Calculated properties

1. WRh2Ir (Cmcm): r2SCAN Fermi-level density of states g(EF) in the presence of SOC 0.69 per eV per atom, E_coh with spin-orbit coupling 6.44 eV atom⁻¹
2. monoclinic CaMg3Al2 (C2/m, monoclinic): r2SCAN N_3d(EF) of Ca in states/(eV·Ca atom) 0.48, N_3p(EF) of Al in states/(eV·Al atom) 0.56